At the AM05 level, zinc blende cadmium monosulfide (F-43m) ([111] axis strained uniaxially by +1%) shows a strain energy per atom of 0.543 meV atom⁻¹ and an applied uniaxial stress (σ > 0 for tension) of 0.699 GPa.